Calculated properties

Task: estimate the GGA-PBEsol result for Li2AgSbS4 [I-42m].
Answer: E_form -0.61 eV per atom

Task: estimate the r²SCAN result for Cs2NaTaTe2Se2 [C2].
Answer: E_form -1.13 eV per atom

Task: estimate the rSCAN result for AlB3Sb2As2 [Cm] (remark: doubtful: it includes the strain energy of another functional's geometry).
Answer: E_form 0.23 eV per atom

Q: What does WC give for BaCa8As5P [P1] (remark: doubtful: it includes the strain energy of another functional's geometry)?
A: The E_form is -1.14 eV per atom.

Task: estimate the GGA-PBEsol result for LaGd2In [P4/mmm] (remark: not the ground state).
Answer: E_form -0.27 eV per atom

Q: What does r²SCAN give for Ge2Se3 [R-3] (remark: doubtful: it includes the strain energy of another functional's geometry)?
A: The E_form is -0.06 eV per atom.

Q: What does rev-vdW-DF2 give for Sn2PtS4Se2 [C2/m]?
A: The E_form is -0.46 eV per atom.

Task: estimate the HSE result for Sc2Pd3Pt [R-3m].
Answer: E_form -0.88 eV per atom

Task: estimate the r²SCAN result for CaAuAs [P6_3mc] (remark: doubtful).
Answer: E_form -0.99 eV per atom

Task: estimate the MS0 result for SrSnSSe [P4/mmm].
Answer: E_form -1.29 eV per atom

Task: estimate the GGA-PBEsol result for Zr2CO [P4mm].
Answer: E_form -1.80 eV per atom

Q: What does MACE-MPA-0 (machine-learned potential) give for Y3LuGaB3 [Cm]?
A: The E_form is -0.26 eV per atom.